Calculated properties

| Formula | Symmetry | Functional | Calculated bandgap energy [eV] |
|---|---|---|---|
| Mg3RuPd2Sn3 | No. 189 | r2SCAN | 0.00 |